First-principles data

CrFe3Te4 (P-43m, No. 215), -3% biaxial strain in the (001) plane, other dimensions held | r2SCAN (remark: doubtful) | energy difference ΔE with respect to the unstrained lattice 2.550 meV/atom | mean biaxial stress (tension positive) -0.948 GPa
CdHg3S2Te2 (R3m, No. 160), +1% uniaxial strain along [1-100] | MACE-MPA-0 (machine-learned potential) | energy difference ΔE with respect to the unstrained lattice 0.375 meV/atom | stress along the uniaxial loading direction (positive for tension) 0.379 GPa
Mg2Si (Fm-3m, No. 225), +1.6% uniaxial strain along [111] | PBEsol | energy difference ΔE with respect to the unstrained lattice 1.640 meV/atom | stress along the uniaxial loading direction (positive for tension) 1.680 GPa
hexagonal MoSi2, -1% uniaxial strain along [11-20] | PET-MAD-S 1.6 (machine-learned potential) | energy difference ΔE with respect to the unstrained lattice 1.320 meV/atom | stress along the uniaxial loading direction (positive for tension) -3.256 GPa
BaAgNiAl5 (C2/m), +1.5% uniaxial strain along [010] | PET-MAD-S 1.6 (machine-learned potential) | energy difference ΔE with respect to the unstrained lattice 1.373 meV/atom | stress along the uniaxial loading direction (positive for tension) 1.494 GPa
RuAl2 (I4/mmm), +1% uniaxial strain along [001], other dimensions held | PBEsol | energy difference ΔE with respect to the unstrained lattice 1.116 meV/atom | stress along the uniaxial loading direction (positive for tension) 2.725 GPa
Zr5TaGe4 (P4/m), +2% biaxial strain in the (001) plane | GAM | energy difference ΔE with respect to the unstrained lattice 10.94 meV/atom | mean biaxial stress (tension positive) 4.629 GPa
Si4GeSn3 (P3m1, No. 156), +1.6% biaxial strain in the (0001) plane, other dimensions held | PET-MAD-S 1.6 (machine-learned potential) | energy difference ΔE with respect to the unstrained lattice 5.936 meV/atom | mean biaxial stress (tension positive) 2.221 GPa
Sr3Ta2O8 (R-3m, No. 166), +1% uniaxial strain along [1-100] | r2SCAN | energy difference ΔE with respect to the unstrained lattice 0.296 meV/atom | stress along the uniaxial loading direction (positive for tension) 0.767 GPa
ZnAl4As4S (R3m, No. 160), -1.2% biaxial strain in the (0001) plane | MACE-MPA-0+D3(BJ) (machine-learned potential) | energy difference ΔE with respect to the unstrained lattice 3.182 meV/atom | mean biaxial stress (tension positive) -1.935 GPa
B20 CoSi (P213), +1% uniaxial strain along [111] | LDA | energy difference ΔE with respect to the unstrained lattice 1.038 meV/atom | stress along the uniaxial loading direction (positive for tension) 3.343 GPa
W2Ta3Ni (P4/mmm), +6.75% shear strain between [001] and [100] | EAM (force field) | energy difference ΔE with respect to the unstrained lattice 24.34 meV/atom | shearing stress 7.121 GPa
Ti2Mo2Ru (I4/mmm, No. 139), +2.4% uniaxial strain along [100], other dimensions held | MACE-MPA-0 (machine-learned potential) | energy difference ΔE with respect to the unstrained lattice 10.93 meV/atom | stress along the uniaxial loading direction (positive for tension) 9.260 GPa
Co3AgCu4 (Cm, No. 8), +1.12% shear strain between [100] and [010] | PET-OMat-S (machine-learned potential) | energy difference ΔE with respect to the unstrained lattice 0.196 meV/atom | shearing stress 0.437 GPa
Cu2CdSiS2Se2 (C2, No. 5), +2.25% shear strain between [100] and [010] | PET-OMat-S (machine-learned potential) | energy difference ΔE with respect to the unstrained lattice 1.238 meV/atom | shearing stress 0.841 GPa
Ti2InN (P63/mmc), -2.4% uniaxial strain along [1-100] | PET-OMAD-S (machine-learned potential) | energy difference ΔE with respect to the unstrained lattice 4.800 meV/atom | stress along the uniaxial loading direction (positive for tension) -4.975 GPa
Sn3Mg2Se2Te3 (Immm, No. 71), +1.5% biaxial strain in the (001) plane, other dimensions held | r2SCAN | energy difference ΔE with respect to the unstrained lattice 4.395 meV/atom | mean biaxial stress (tension positive) 1.647 GPa
SnSi2 (Pmna, No. 53), +1% uniaxial strain along [010] | GFN1-xTB (tight binding) | energy difference ΔE with respect to the unstrained lattice 0.689 meV/atom | stress along the uniaxial loading direction (positive for tension) 0.706 GPa
BaZrF6 (Fm-3m), -0.75% biaxial strain in the (110) plane | PET-OMAD-S (machine-learned potential) | energy difference ΔE with respect to the unstrained lattice 0.551 meV/atom | mean biaxial stress (tension positive) -0.492 GPa
Cu2ZnSiS4 (Pmn21, No. 31), +1.5% uniaxial strain along [001] | MACE-MPA-0 (machine-learned potential) | energy difference ΔE with respect to the unstrained lattice 1.565 meV/atom | stress along the uniaxial loading direction (positive for tension) 1.810 GPa
Ba2ZnBi2 (Ibam), +1.2% uniaxial strain along [010] | PBEsol | energy difference ΔE with respect to the unstrained lattice 0.885 meV/atom | stress along the uniaxial loading direction (positive for tension) 0.706 GPa
Zr2MoGe2 (P4/mbm, No. 127), +1% biaxial strain in the (100) plane | MACE-MPA-0 (machine-learned potential) | energy difference ΔE with respect to the unstrained lattice -2.967 meV/atom | mean biaxial stress (tension positive) -0.397 GPa
HT-TiPtGe (Pnma, No. 62), -0.75% biaxial strain in the (001) plane | PET-OMat-S (machine-learned potential) | energy difference ΔE with respect to the unstrained lattice 1.484 meV/atom | mean biaxial stress (tension positive) -2.019 GPa
Au2SnSb2 (R-3m, No. 166), +3% biaxial strain in the (0001) plane | MACE-MPA-0 (machine-learned potential) | energy difference ΔE with respect to the unstrained lattice 5.455 meV/atom | mean biaxial stress (tension positive) 1.197 GPa
HfZrSe10 (Amm2, No. 38), -3.6% biaxial strain in the (001) plane | HSE06+D3(BJ) | energy difference ΔE with respect to the unstrained lattice 30.71 meV/atom | mean biaxial stress (tension positive) -5.933 GPa
CdGa4Sb4S (R3m, No. 160), +2.4% uniaxial strain along [11-20] | r2SCAN | energy difference ΔE with respect to the unstrained lattice 3.919 meV/atom | stress along the uniaxial loading direction (positive for tension) 1.897 GPa
In3GaAl4SbAs7 (Pm, No. 6), +3.6% biaxial strain in the (100) plane | PBEsol | energy difference ΔE with respect to the unstrained lattice 19.83 meV/atom | mean biaxial stress (tension positive) 3.350 GPa
6H-Ba4Ta2O9 (P63/m, No. 176), +1.2% uniaxial strain along [1-100] | r2SCAN | energy difference ΔE with respect to the unstrained lattice 0.682 meV/atom | stress along the uniaxial loading direction (positive for tension) 1.126 GPa
Cr3Fe5 (Cmmm, No. 65), +2% biaxial strain in the (001) plane | MEAM (force field) | energy difference ΔE with respect to the unstrained lattice 2.819 meV/atom | mean biaxial stress (tension positive) 1.641 GPa
KHg4Bi3 (P4/mmm, No. 123), -3% biaxial strain in the (001) plane | r2SCAN | energy difference ΔE with respect to the unstrained lattice 7.963 meV/atom | mean biaxial stress (tension positive) -1.137 GPa
HfZrGa2 (C2), -4.5% biaxial strain in the (100) plane, other dimensions held | SevenNet-0 (machine-learned potential) | energy difference ΔE with respect to the unstrained lattice 66.68 meV/atom | mean biaxial stress (tension positive) -13.74 GPa
CrTiNbN3 (P3m1, No. 156), +2.25% biaxial strain in the (10-10) plane | SevenNet-0 (machine-learned potential) | energy difference ΔE with respect to the unstrained lattice 5.147 meV/atom | mean biaxial stress (tension positive) 3.882 GPa